r2SCAN with HSE06 band edges run on CaC2O4 (Pmna), F on O's site, site 4h at 0 0.47 0.18, in the growth that favours it most finished: formation energy with the Fermi level at midgap = 2.11 eV